bare HfN(100), recoil ejection of Hf from the surface, kick along the outward normal to the Hf atom, which has 5 Hf-N bonds to the surface and lies 0.14 Å below the highest atom, 0.82 nm² cell at 0 K, one trajectory after a recoil of 10.5 eV by r²SCAN molecular dynamics → magnetic moment within the Hf's atomic spheres (at 178.86 fs) 1.34 μB, magnetic moment within the Hf's atomic spheres (at 226.57 fs) 1.41 μB